Calculations on a chemically disordered alloy of InAs0.111P0.889 (space group F-43m) with r2SCAN+rVV10 yield a mixing energy of 1.6 meV/atom, an interaction parameter of 0.032 eV per shared site, a density of 4.86 g/cm³ and a volume above Vegard's law of 0.0 %.